Simulation summary

Calculations on Mo3NiSi6P12 (P31m) (temperature: 300) with Boltzmann equation in PET-MAD, on a structure that the potential relaxed and DFT didn't yield an average lattice thermal conductivity at room temperature from the Boltzmann transport equation with a machine-learned potential of 5.10 W m-1 K-1, a largest principal value of the lattice thermal conductivity tensor at room temperature (machine learning interatomic potential, phonon BTE) of 7.03 W m-1 K-1, a lattice thermal conductivity along the least conductive direction at room temperature (BTE, machine-learned potential) of 1.23 W m-1 K-1, a MLIP-based Boltzmann-transport lattice thermal conductivity anisotropy (highest/lowest direction) at room temperature of 5.74, an average isotopically pure lattice thermal conductivity at room temperature (BTE, machine-learning potential) of 5.20 W m-1 K-1 and a mean relative phonon linewidth at room temperature (BTE, machine-learning potential) of 1.04 %.

Calculations on ScPt2Al (Fm-3m) with DFT (r2SCAN) yield a density ρ of 12.00 g/cm^3, an energy above the lowest-energy combination of other phases of 81 meV per atom, an E_coh of 5.92 eV/atom and an electronic density of states at the Fermi level N(EF) of 0.42 per eV per atom.

Calculations on cesium nickel telluride (Cs2NiTe2) (C2) with r2SCAN+rVV10 yield a density ρ of 4.83 g/cm^3, an energy above the lowest-energy combination of other phases of 72 meV per atom and an E_coh of 3.10 eV/atom.

Calculations on Sr6YFe(BO3)6 (R-3) with r2SCAN+U yield a computed band-gap energy of 2.71 eV.